Task: estimate the r²SCAN result for a (116) slab of tetragonal Mn2SmSi2 (space group I4/mmm, #139).
Answer: workfunction 3.91 eV

Q: What does r²SCAN give for a (311) slab of monoclinic Mo4W4V3 (space group C2/m, #12)?
A: The workfunction is 4.72 eV.